Simulation summary

half-Heusler hafnium nickel tin (F-43m, cubic), -3% uniaxial strain along [111] / optB88-vdW / lowest optical phonon frequency at Γ (imaginary shown as negative) 163.1 cm⁻¹
α-boron (R-3m, rhombohedral), +1.5% uniaxial strain along [1-100], other dimensions held / DFT (PBEsol) / lowest optical phonon frequency at Γ (imaginary shown as negative) 488.2 cm⁻¹
Zn5CoO6 (P3m1, trigonal) / rigid-ion Morse (force field) / lowest optical phonon frequency at Γ (imaginary shown as negative) 55.60 cm⁻¹
Ge9Si (R3m, rhombohedral) / GFN1-xTB (tight binding) / lowest optical phonon frequency at Γ (imaginary shown as negative) 38.24 cm⁻¹